First-principles data

DFT (PBEsol) predicts that O3-NaO₂Rh has a bulk modulus B of 129 GPa. r2SCAN meta-GGA gives C₂VW in No. 164 a bulk modulus B of 337 GPa. PET-OMAD-S (machine-learned potential) predicts that C15 Au₂Na has a bulk modulus B of 83 GPa. DFT (PBEsol) predicts that cooperite (PtS) (under biaxial strain of -1% in the (001) plane) has a bulk modulus B of 155 GPa. DFT (PBEsol) gives As₃In₄Sb in No. 215 a bulk modulus B of 51 GPa. DFT (PBEsol) gives 2H-Si (under biaxial strain of +3% in the (0001) plane) a bulk modulus B of 75 GPa. Measurements on unstrained Si (cubic diamond, Fd-3m) find a bulk modulus of 98 GPa (298 K). DFT (PBEsol) predicts that GaN₃ScY in No. 156 (in the ScInGaN₃ lattice) has a bulk modulus B of 238 GPa. PET-MAD-S 1.6 (machine-learned potential) predicts that Mo₂NbW in No. 225 has a bulk modulus B of 182 GPa. DFT (PBEsol) gives GaN a bulk modulus B of 190 GPa. Experimentally, GaN (P63mc) has a bulk modulus of 188 GPa (hexagonal). DFT (PBEsol) predicts that CuAl3 in Cmmm has a bulk modulus B of 100 GPa. PET-OMAD-S (machine-learned potential) gives HfOSi in No. 129 a bulk modulus B of 183 GPa. DFT (PBEsol) gives Li₂N₂Zr in No. 164 (under biaxial strain of +0.8% in the (0001) plane) a bulk modulus B of 135 GPa. DFT (PBEsol) gives stishovite (SiO2) in P42/mnm a bulk modulus B of 292 GPa. Experimentally, it has a bulk modulus of 305 GPa (stishovite). DFT (PBEsol) gives InSb a bulk modulus B of 43 GPa. When it is measured, the bulk modulus is 46.9 GPa (298 K, adiabatic). DFT (PBEsol) predicts that CdHgSSe in No. 156 has a bulk modulus B of 55 GPa. DFT (PBEsol) predicts that InN (uniaxial strain ε = +3.6% along [112̄0]) has a bulk modulus B of 127 GPa. Experimentally, unstrained InN (wurtzite, P63mc) has a bulk modulus of 126 GPa.